Within LAK on r²SCAN geometries, an In atom (bonded to 5 O; 3.57 Å from the defect) at an O vacancy holding two H (charge +2; as one H on metal and a hydroxyl; the missing O was bonded to 2 In and 2 Ga; nearest metals Ga at 1.9 Å, Ga at 2.4 Å, In at 2.5 Å, In at 3.0 Å and In at 3.4 Å) in amorphous multicomponent oxide with In, Ga and Zn cations in a mole ratio of 2:3:1 (remark: such values missed their lab check, which had only other elements; a learned potential made the glass) is found to have a C_Q (e²qQ/h) of ¹¹⁵In of -198 MHz.
An O atom (bonded to 2 In and 2 Zn; 2.72 Å from the defect) at an O vacancy (charge 0; the missing O was bonded to 1 In, 1 Ga and 1 Zn; nearest metals In at 1.3 Å, Ga at 1.7 Å, Zn at 3.2 Å, In at 3.4 Å and Zn at 3.5 Å) in amorphous multicomponent oxide with In, Ga and Zn cations in a mole ratio of 1:2:1 was studied in HSE06 on r²SCAN geometries (remark: such values missed their lab check; a learned potential made the glass; includes a lasting rearrangement of the glass; the sign means little, as η is near 1), where its ¹⁷O quadrupole coupling constant (C_Q) equals 3.78 MHz.
NH$_2$/Mo(110) with 1.7 acac nm⁻² preadsorbed (1.75 nm² cell, acac: acetylacetonate) was studied in RPBE//rev-vdW-DF2 (remark: the same calculation in rev-vdW-DF2 missed its lab check on clean surfaces; the search may have missed a lower arrangement of the layer), where its ΔE$_f$ [NH$_3$(g)/H$_2$(g) reference] equals -0.62 eV.
the aqueous conversion of [Mn(C2H3N3)2(H2O)4]²⁺ (octahedral, sextet, ligand bound by 2 ring N, protonated at ring N ×2) to [Mn(C2H3N3)2(H2O)3]²⁺ (trigonal bipyramidal, sextet, ligand bound by 2 ring N, protonated at ring N ×2) (balanced by liquid water; ligand, in any protonation state: 1,2,4-triazole) was studied in r²SCAN-D4/SMD//B3LYP-D4 with no outer waters (remark: not checked against measurements), where its standard Gibbs free energy change at 25 °C equals 17.0 kJ mol⁻¹.
An ordered monolayer of the amine C12H27N (R-NH2 → RNH2*, R = dodecyl) on bare Ru(10-10) (4.36 molecules per nm², 1 per cell) was studied in BEEF-vdW on rev-vdW-DF2 geometries (remark: this kind of calculation missed its lab check; such changes were mostly too negative), where its ΔΦ equals -2.80 eV.
The reaction O-Ga(NMe2)2* + NH3 → O-Ga(NH2)(NMe2)* + HNMe2 (co-reactant's ligand exchange; following O-H* + Ga(NMe2)3 → O-Ga(NMe2)2* + HNMe2; the grafted Ga is bonded to one O and one OH of the surface) on α-cristobalite SiO$_2$(101) with a single-silanol density of 4.9 nm⁻² (1.63 nm² cell) was studied in r²SCAN+rVV10, where its ΔZPVE from isolated reactants to isolated products equals 0.04 eV.
A Zn atom (bonded to 5 O; 3.99 Å from the defect) at interstitial H (charge +1; as a hydroxyl; nearest metals Ga at 2.5 Å, Ga at 2.6 Å, Ga at 2.6 Å, Ga at 3.1 Å and Ga at 3.2 Å) in amorphous multicomponent oxide with In, Ga and Zn cations in a mole ratio of 1:4:1 was studied in r²SCAN (remark: such values missed their lab check; a learned potential made the glass), where its ⁶⁷Zn C_Q equals 15.3 MHz and its asymmetry η$_Q$ of the quadrupole coupling tensor equals 0.63.
A C atom (in C12H33N4Zr; bonded to 3 H and C; one of 4 alike) of reacted Zr(NEtMe)4 (turned into C12H33N4Zr (with H from the slab, on Ga and O)) on InGaZnO$_4$ (amorphous, 6.9 surface OH per nm²) (coverage 0.43 per nm²) was studied in r²SCAN ΔSCF on r²SCAN+rVV10 geometries (remark: not checked against measurements; one small patch, and a learned potential made the glass; the surface is metastable, as it has a lower form; other products may be lower), where its ΔBE(C 1s) relative to the C bonded to 3 H and C in gaseous tetrakis(ethylmethylamino)zirconium equals -0.53 eV, its initial-state part of the C 1s shift (relative to C bonded to 3 H and C in gaseous Zr(NEtMe)4) equals 0.17 eV and its final-state (screening) part of the C 1s shift (relative to C bonded to 3 H and C in gaseous Zr(NEtMe)4) equals -0.70 eV.
Within rev-vdW-DF2//r²SCAN+rVV10, Br adsorbed on clean Ag(111), coverage 4.6 nm⁻² (0.86 nm² cell) (remark: r2SCAN+rVV10 missed its lab check on level shifts) is found to have a surface work function of 5.55 eV and a shift in work function (ΔΦ) caused by the surface modification of 0.82 eV.
The $\mathrm{Zn_{Al}}$–$\mathrm{S_{N}}$ center in AlN (charge +1, spin 1/2, about Cs symmetry, nucleus: N with 4 Al at 1.89 to 1.90 Å, 2.91 Å from the atom with the most spin, mean of 2 alike) was studied in DD-PBE0 on HSE06 geometries, where its ¹⁴N Fermi contact hyperfine constant equals 2.66 MHz, its ¹⁴N anisotropic hyperfine constant b (A∥ = a + 2b) equals 2.97 MHz, its ¹⁴N NQCC equals 0.34 MHz and its integrated spin magnetization in the atom's Voronoi volume equals 0.053 electrons.
Within rev-vdW-DF2, adsorbed Al(iPr-amd)(CH$_3$)$_2$ on NiAl(100) with Al termination (iPr-amd: N,N'-diisopropylacetamidinate) (remark: some starts fell apart, so it may be short-lived) is found to have an adsorption-induced change in zero-point energy of -0.01 eV, an adsorption-induced work function change at a coverage of one adsorbate per 1.49 nm² of -0.76 eV and a highest-frequency harmonic mode of the adsorbate of 3064 cm-1.
A loss peak (mostly the Ge-H stretch of GeH bonded to three Ge) in the infrared difference spectrum (after less before, reacting groups only, field normal to the surface, 20 cm-1 line width) of the step SiH3CH3(g) → SiH2CH3* + H* (at two bonded surface atoms (bare Ge and bare Ge)) on otherwise hydrogen-terminated Ge(110) surface (1.4 nm² cell) was studied in r²SCAN+rVV10 (remark: not checked against measurements; the product may have lower forms), where its equivalent single-line IR intensity of the bleach (peak-height basis, per cell) equals 13 km/mol.
Within r²SCAN, a Ga atom (bonded to 4 O; 3.91 Å from the defect) at an O vacancy (charge +2; the missing O was bonded to 1 In and 2 Ga; nearest metals In at 2.1 Å, Ga at 2.2 Å, Ga at 2.4 Å, Ga at 3.0 Å and Ga at 3.7 Å) in indium gallium oxide (amorphous, 1 In per 2 Ga) (remark: such values missed their lab check; a learned potential made the glass; includes a lasting rearrangement of the glass) is found to have a ⁷¹Ga QCC (C_Q) of 19.2 MHz and an asymmetry η$_Q$ of the quadrupole coupling tensor of 0.85.
Within HSE06 ΔSCF on r²SCAN+rVV10 geometries, a C atom (bonded to H, 2 C and Pt; one of 3 alike) of intact adsorbed Pt(MeCp)Me3 on amorphous Al2O3 with 7.2 F per nm² (coverage 0.90 per nm²) (remark: its lab check passed, but had no case like this; one small patch, and a learned potential made the glass; the surface is metastable, as it has a lower form) is found to have a C 1s core-level binding energy (CLBE, from the surface's pre-adsorption vacuum level, aligned to one measured peak) of 290.93 eV.
Within r²SCAN, the $\mathrm{O_{i}}$–$\mathrm{P_{Ge}}$ center in zinc blende Si$_{0.5}$Ge$_{0.5}$ [No. 216] (an ordered alloy, charge -1, C2v symmetry, local vibrational mode: the 8th highest of 8, in a phonon gap) (remark: its lab check passed, but had no case like this) is found to have a ν$_{harm}$(¹⁸O) − ν$_{harm}$(¹⁶O) for isotopic substitution of the defect O of -4.1 cm-1.
Within rev-vdW-DF2, a 5-layer stack of BN in Ab Ca Ab Ca Ab stacking (sites lettered from the bottom, anions in capitals) (remark: not checked against measurements; this method probably binds layers somewhat too strongly) is found to have an interlayer binding energy per unit area per interface of 21.33 meV/Å^2.
Within G0W0@ωB97X-D3(BJ)//ωB97X-D3(BJ), gaseous AsO(OH)2 (name: dihydroxooxoarsenic) (remark: not checked against measurements) is found to have an electron binding energy of occupied level 13, numbered downward from the highest with degenerate levels taken together of 16.1 eV, an electron binding energy of occupied level 14, numbered downward from the highest with degenerate levels taken together of 16.4 eV, an electron binding energy of occupied level 15, numbered downward from the highest with degenerate levels taken together of 18.5 eV, an electron binding energy of occupied level 16, numbered downward from the highest with degenerate levels taken together of 20.6 eV, an electron binding energy of occupied level 17, numbered downward from the highest with degenerate levels taken together of 29.0 eV and an electron binding energy of occupied level 18, numbered downward from the highest with degenerate levels taken together of 30.0 eV.
The reaction 1/2 H2(g) → H(surface) on initially bare 4H-SiC(11$\bar{2}$0) slab + 29.8 H nm⁻² (1.07 nm² cell) was studied in HSE06//r²SCAN+rVV10 (remark: r2SCAN+rVV10 missed its lab check on metals; a rebuilt layer, which a real surface needn't reach), where its integral reaction energy at this coverage, averaged from zero coverage equals -0.66 eV and its average ΔE of reaction over the coverage range from 22.4 per nm² to the present coverage equals -0.14 eV.
Within LAK on r²SCAN geometries, an O atom (bonded to 3 In and 1 Ga; 2.80 Å from the defect) at an O vacancy holding one H (charge +1; as H on metal; the missing O was bonded to 1 Ga and 3 Zn; nearest metals Ga at 1.8 Å, Zn at 2.1 Å, Zn at 2.4 Å, Zn at 2.5 Å and In at 3.2 Å) in amorphous multicomponent oxide with In, Ga and Zn cations in a mole ratio of 3:2:1 (remark: such values missed their lab check; a learned potential made the glass) is found to have a ¹⁷O quadrupole coupling constant (C_Q) of 2.54 MHz.
Within HISS, an arsenic vacancy with F added, close to the interface between Al$_2$O$_3$ and Ga-terminated GaAs(001) (1.7 Å into the GaAs from interface 1, the upper cation-terminated (001) face of GaAs against Al2O3) (remark: one site in one model; the defect moves or rebonds away from this site; includes a wider rearrangement of the stack; not checked against measurements) is found to have a F binding energy at fixed charge state q = +2 (free-atom reference, positive = bound) of 5.29 eV.
Within RPBE on r²SCAN geometries, Cr in solid solution in Ta$_2$C [No. 164] (rich limits set by the pure elements or spontaneous vacancies, ignoring other compounds) (remark: not checked against measurements) is found to have an equilibrium interstitial diffusion activation energy Q in the Ta-rich limit, measured from its lowest-energy site of 6.39 eV and an equilibrium interstitial diffusion activation energy Q in the C-rich limit, measured from its lowest-energy site of 7.38 eV.
IrF6 adsorbed on Si-terminated IrSi(011) (axes b < a < c) precovered with 7.6 Cl per nm² (1.57 nm² cell) was studied in RPBE//rev-vdW-DF2 (remark: the same calculation in rev-vdW-DF2 missed its lab check on clean surfaces; it may split as it lands), where its coverage-induced change in adsorption energy from the clean surface (positive if weaker) equals 3.04 eV.
Within harmonic transition-state theory on rev-vdW-DF2, the reaction AlCl3* → AlCl2* + Cl* on Al-terminated γ-TiAl(110) precovered with 8.8 CH3 per nm² (1.37 nm² cell) (remark: this method missed its lab check on clean surfaces' barriers; the surface itself rearranges; the layer rearranges into a lower form than its reference; the layer has a lower arrangement that the search missed; counts from the reactant's rearranged layer; the search may have missed a lower arrangement of the layer; may include a further rebuilding of the surface; the layer is metastable; no saddle, and the path may rise further; may be too fast, as any rise to the separated fragments isn't counted) is found to have a lg(k$_{fwd}$/s⁻¹) at 200 °C of 10.8, a lg(k$_{fwd}$/s⁻¹) at 300 °C of 11.1 and a lg(k$_{fwd}$/s⁻¹) at 400 °C of 11.2.
a Ga dangling bond back-bonded to three As atoms near the Al$_2$O$_3$/In$_{0.5}$Ga$_{0.5}$As(110) interface (1.2 Å into the In0.5Ga0.5As from interface 1, the upper (110) face of In0.5Ga0.5As against Al2O3, total charge 0, reaction: Ga-H + H2O → Ga-OH + H2) was studied in HISS (remark: one path at one site in one model; not checked against measurements), where its forward reaction barrier equals 0.89 eV.
A surface Si atom (bonded to 3 Si, and to Si of the adsorbate; 1.5 Å below the adsorbate-free surface's top heavy atom) beside reacted Si2H6 (split into H4Si (with no bond to the surface) and FH2Si (with F from the slab, on Si)) on Si(100)-(2×1), with one F on each dimer atom (coverage 0.85 per nm²) was studied in r²SCAN ΔSCF on r²SCAN+rVV10 geometries (remark: its lab check passed, but had no case like this; other products may be lower), where its Si 2p3/2 core-level binding energy (CLBE, from the surface's pre-adsorption vacuum level, aligned to one measured peak) equals 105.46 eV, its silicon 2p3/2 core-electron binding energy shift (ΔCEBE) from the same level in the substrate equals -0.08 eV, its Si 2p3/2 core-level shift excluding final-state screening, relative to the same line of the substrate equals -0.23 eV and its ΔBE_final(Si 2p3/2) vs. substrate peak equals 0.15 eV.
Within rev-vdW-DF2, the band of the rock of CH3 bonded to N (the 3rd highest in wavenumber of 4 such; one mode per cell) at the reacting site after the step SiMe3(NMe2) → SiMe3* + NMe2* on Au(111) (clean) (1.2 nm² cell) (remark: such values missed their lab check in r2SCAN+rVV10; the real surface's full reconstruction is left out; the product may have lower forms) is found to have a harmonic frequency ω of 1053 cm-1.
The 12 O atoms (those within 4 Å of the defect) at interstitial H (charge -1; as H on metal; nearest metals Zn at 1.7 Å, Zn at 1.7 Å, Ga at 2.9 Å, Zn at 3.2 Å and Zn at 3.2 Å) in gallium zinc oxide (amorphous, 1 Ga per 5 Zn) was studied in r²SCAN (remark: not checked against measurements; a learned potential made the glass; usually not the lowest form at this charge; without the cell's charged background, about 0.2 eV higher per unit of positive charge), where its mean initial-state chemical shift in O 1s binding energy with respect to the same sites in the defect-free host equals -0.30 eV.
Within ωB97M-V with measured sublimation enthalpies, the reaction WBr5(g) + 5/2 H2O(g) → W(s) + 5/4 O2(g) + 5 HBr(g) (remark: this method missed its lab check) is found to have a ΔH_298K for the reaction of 5.99 eV.
Interstitial H (charge +1; 3.8 Å into the amorphous GeO2 from the interface; nearest its centre are H at 0.0 Å, O at 1.0 Å and O at 1.8 Å) in a stack of GeO$_2$ on (001)-oriented Ge was studied in PBEsol on HSE06 geometries (remark: atoms' shifts narrowly missed their lab check; one small model of the interface), where its initial-state O 1s XPS shift produced by the defect at a single atomic site 1.0 Å from its center equals 2.47 eV, its initial-state O 1s XPS shift produced by the defect at a single atomic site 1.8 Å from its center equals 0.81 eV, its initial-state Ge 2p XPS shift produced by the defect at a single atomic site 2.4 Å from its center equals 1.18 eV, its initial-state O 1s XPS shift produced by the defect at a single atomic site 2.4 Å from its center equals 0.65 eV, its initial-state Ge 2p XPS shift produced by the defect at a single atomic site 2.5 Å from its center equals 0.55 eV and its initial-state Ge 2p XPS shift produced by the defect at a single atomic site 2.6 Å from its center equals 1.23 eV.
Within rev-vdW-DF2, an ordered monolayer of the sulfonic acid C10H5F17O3S (R-SO3H → RSO3* + H*, R = 1H,1H,2H,2H-perfluorodecyl, H* on a surface anion) on bare hexagonal La$_2$O$_3$(0001) (3.74 molecules per nm², 2 per cell) (remark: not checked against measurements; includes a rearrangement of the surface) is found to have a monolayer formation energy per molecule from the uncoated substrate and the vapor (negative values favorable) of -3.23 eV and an areal reaction energy ΔE/A (uncoated surface and gas as reference, ΔE < 0 favorable) of -12.1 eV/nm².
Within rev-vdW-DF2, the reaction Ru(chd)(CO)3* → Ru(chd)(CO)2* + CO* on Al-terminated RuAl(100) precovered with 1.2 chd per nm² (1.61 nm² cell, chd: 1,3-cyclohexadiene) (remark: the saddle has no imaginary mode on a rigid slab; DFT didn't follow the whole path) is found to have a d$_{TS}$(Ru-C), breaking bond of 3.15 angstrom, a Q$_{ads}$^TS (Bader, net) of -2.60 e and a ZPE difference between transition state and initial state of -0.03 eV.
Within PBEsol on HSE06 geometries, the $\mathrm{Pd_{C}}$ defect in diamond (C) (charge -1, spin 3/2, about Td symmetry, nucleus: C with 4 C at 1.52 to 1.55 Å, 3.93 Å from the atom with the most spin, mean of 12 alike) is found to have an isotropic ¹³C hyperfine coupling constant of 13.2 MHz, a ¹³C anisotropic hyperfine parameter b (A∥ = a + 2b) of 1.17 MHz and an integrated spin magnetization in the atom's Voronoi volume of 0.030 electrons.